Simulation summary

formula	space group	case	functional	valence band maximum below the vacuum level [eV]
CsH₂O₂P	Pnma	(010) face, 9.9 Å thick	v2-sregTM	5.55